With DFT-PBE, we obtain for LaPt3Zn2 (#65) (remark: doubtful: it includes the strain energy of another functional's geometry) a LaZn5–LaPt5 mixing energy (P6/mmm endmembers as reference) of -218.4 meV/atom.